Calculated properties

Y3Ni4Ge4 in Immm / r2SCAN / D(E) averaged from about 0.4 eV below to about 0.4 eV above EF 0.554 states/eV per atom / isotropic shear modulus μ (Hill approximation) 78.69 GPa / E_VRH 194.4 GPa / polycrystalline Poisson's ratio ν (Hill average) 0.235 / polycrystalline P-wave velocity 5.627 km s⁻¹ / vt (polycrystal) 3.311 km s⁻¹